Computed values

## InGa4N5 (R3m), +3% biaxial strain in the (0001) plane
DFT (LDA) results
volume: 12.4 Å³/atom

## Co2PtNiSi4 (No. 6)
GFN1-xTB (tight binding) results
remark: doubtful: it relaxed to a cell whose proportions differ from the given one's by over 8%
volume: 13.7 Å³/atom